Computed values

PET-OMat-S (machine-learned potential) gives Na₂Li₂TaO₄ (C2/m) (remark: without LO-TO splitting) a top zone-centre optical mode of 662 1/cm.
PET-OMat-S (machine-learned potential) predicts that Nb5Re2 (R-3m) (remark: without LO-TO splitting) has a top zone-centre optical mode of 248 1/cm.
PET-OMAD-S (machine-learned potential) gives TaRuCo₂ (P4/mmm) (+1.2% uniaxial deformation along [100]) (remark: without LO-TO splitting) a top zone-centre optical mode of 247 1/cm.
SevenNet-0 (machine-learned potential) predicts that ScAsSb (P4/nmm) (remark: without LO-TO splitting) has a top zone-centre optical mode of 139 1/cm.
MACE-MPA-0 (machine-learned potential) gives SrNiCuSi (P6₃mc) (remark: without LO-TO splitting) a top zone-centre optical mode of 327 1/cm.
MACE-MPA-0 (machine-learned potential) gives Hf₃Ta₂SbN₆ (P3m1) (remark: without LO-TO splitting) a top zone-centre optical mode of 649 1/cm.
PET-OMat-S (machine-learned potential) predicts that Ti₃Nb₃Pb₂ (R32) (remark: without LO-TO splitting) has a top zone-centre optical mode of 256 1/cm.
PET-OMat-S (machine-learned potential) predicts that CuTi₂Te₄ (C2/m) (remark: without LO-TO splitting) has a top zone-centre optical mode of 250 1/cm.
PET-OMAD-S (machine-learned potential) predicts that GaTeS (P2₁/c) (remark: without LO-TO splitting) has a top zone-centre optical mode of 338 1/cm.
rVV10 predicts that Cr2CoGe (P4/mmm) (remark: without LO-TO splitting) has a top zone-centre optical mode of 295 1/cm.
PET-MAD-S 1.6 (machine-learned potential) gives Cd₅HgS₃Te₃ (Cm) (remark: without LO-TO splitting) a top zone-centre optical mode of 275 1/cm.
PET-OMAD-S (machine-learned potential) predicts that ordered Zn₀.₂Hg₀.₈Se₀.₂Te₀.₈ (Imm2) (remark: without LO-TO splitting) has a top zone-centre optical mode of 177 1/cm.